Computed values

| Formula | Symmetry | Case | Method | Remark | Work function [eV] |
|---|---|---|---|---|---|
| tetragonal Mo1 Ti4(100) slab | No. 87 | film thickness 10.7 Å | DFT-HSE06 | - | 3.75 |
| C40 tantalum digermanide(0001) slab | - | film thickness 9.0 Å | DFT-r2SCAN | - | 4.40 |
| Mo1 Se4 Sn1 | - | point defect Te_{Se} (next to 2 Mo and 1 Sn) in a sheet, 1 in every 24 substituted | optB86b-vdW | doubtful | 5.46 |
| monoclinic Pt1 Se1 Te1(010) slab | No. 11 | film thickness 7.8 Å | DFT-r2SCAN | - | 5.15 |
| tetragonal Cu1 Ni1 Sc1(110) slab | No. 107 | film thickness 11.3 Å | DFT-HSE06 | - | 3.50 |
| hexagonal Au1 Hf1 Zn4(11-20) slab | No. 191 | film thickness 8.6 Å | r2SCAN+D3(BJ)+SOC | - | 4.34 |
| monoclinic Ag3 Au4 Sn2(110) slab | No. 12 | film thickness 7.7 Å | DFT (LDA) | - | 4.84 |
| hexagonal FGT | No. 194 | 2D sheet, thickness 1 layer | r2SCAN+D3(BJ) | - | 4.62 |
| PaO2 | Fm-3m | (110) surface, 5.7 Å film | HISS | - | 2.06 |
| cubic Ge1 Mn2 Ta1(110) slab | No. 225 | film thickness 8.3 Å | r2SCAN+rVV10 | - | 4.61 |
| tetragonal Ag2 Ba1 Bi2(100) slab | No. 129 | film thickness 9.9 Å | optB88-vdW | - | 4.00 |
| tetragonal Fe4 Hf5 Nb1(110) slab | No. 123 | film thickness 8.8 Å | DFT-PBEsol | - | 4.29 |
| orthorhombic Ge6 Nb2 Ta1(001) slab | No. 21 | film thickness 6.7 Å | BEEF-vdW | - | 4.44 |
| RhCu5 | R32 | (10-10) surface, 7.6 Å film | GAM | - | 4.29 |
| rhombohedral Ga1 In2 Sr4(10-11) slab | No. 166 | film thickness 9.5 Å | DFT-PBEsol | - | 2.79 |
| trigonal Au5 In2 Sb2(11-20) slab | No. 164 | film thickness 8.2 Å | BEEF-vdW | doubtful: the cells may differ in a second way, such as a distortion that only some of them made, so their differences needn't come from the stated change | 4.43 |